Simulation summary

| Compound | Case | Method | Remark | Result |
|---|---|---|---|---|
| amorphous In-Zn oxide (In:Zn = 1:2) | O atom (bonded to 2 In and 2 Zn; 2.43 Å from the defect) at an O vacancy (charge +2; the missing O was bonded to 3 In and 2 Zn; nearest metals Zn at 2.2 Å, In at 2.4 Å, In at 2.4 Å, Zn at 2.4 Å and In at 2.6 Å) | r²SCAN | not checked against measurements; a learned potential made the glass; without the cell's charged background, about 0.2 eV higher per unit of positive charge; with the core hole its sign may differ | initial-state O 1s binding-energy shift (relative to its element's mean in the defect-free film) -0.11 eV; initial-state O 1s binding-energy shift (relative to the same atom without the defect) 0.51 eV |
| e + SeH(C2H3) → SeH + C2H3⁻ (dissociative attachment, gas phase) | - | r²SCAN-D4//ωB97X-D3(BJ) | not checked against measurements | thermochemical threshold energy at 0 K 2.51 eV |
| *AlH(CH3)2 + *TaBr5 → *AlH(CH3)2Br + *TaBr4 on Al-terminated Al3Ta(110) | - | r²SCAN+rVV10//rev-vdW-DF2 | this method puts whole depositions too far uphill | reaction energy (each species adsorbed separately) -0.62 eV |
| clean Cu(111) | reaction Hf(NMe2)4 → Hf(NMe2)3* + NMe2* (Hf(NMe2)4 = tetrakis(dimethylamido)hafnium) at a full inhibitor layer of diethyl sulfide (bound by Et2S → C4H9S* + ½ H2; 2.7 per nm²), less one molecule per cell,, 1.48 nm² periodic slab model | rev-vdW-DF2//r²SCAN+rVV10 | not checked against measurements; an unconfirmed saddle; the inhibitors move aside, over an unknown barrier | transition-state energy (relative to the separated reactants) 0.30 eV; activation barrier (from the adsorbed state) 1.15 eV |